Computed values

near-surface diffusion of atomic O into the Ru(10-10) slab, 10.1 O/nm² (7/cell), weakest-bound adatom, surface → subsurface (≤ 2.15 Å deep), most stable site of each, rest on the surface by RPBE + harmonic transition-state theory on rescaled rev-vdW-DF2 geometries and vibrations (remark: not checked against measurements; a lower route may have been missed; the saddle leads to a state with another adatom moved) -> log₁₀(k/s⁻¹) at 200 °C -17.0, log₁₀(k/s⁻¹) at 300 °C -11.8, log₁₀(k/s⁻¹) at 400 °C -8.2